Computed values

Q: What does r2SCAN give for CuAl5O8 in F-43m, #216?
A: The crystal density is 4.20 g/cm³, the energy above the convex hull of competing phases is 115 meV/atom and the atomisation energy per atom is 6.09 eV per atom.

Q: What does r2SCAN give for Al3BN4 in Pmn2_1, #31?
A: The enthalpy of formation is -1.40 eV per atom.

Q: What does r2SCAN+D4 give for Ti3Te7 in Pmmn, #59?
A: The enthalpy of formation is -0.70 eV per atom.

Task: estimate the r2SCAN+U result for Mg3Ge3V2O12 in C2/c, #15 (remark: the magnetic order is undecided).
Answer: net spin moment 0.00 μB per atom

Task: estimate the r2SCAN result for Pt2SnSb in P-6m2.
Answer: crystal density 12.74 g/cm³, energy above the convex hull of competing phases -1 meV/atom, atomisation energy per atom 4.82 eV per atom and electronic DOS g(E_F) 0.36 per eV per atom

Q: What does PBEsol give for LaPdPt2 in R-3m?
A: The atomic volume is 18.8 Å³ per atom.

Task: estimate the r2SCAN+rVV10 result for La3Cu3Sb4 in I-43d, #220.
Answer: net spin moment 0.00 μB per atom

Task: estimate the r2SCAN result for CsCl-type iron rhodium.
Answer: enthalpy of formation -0.23 eV per atom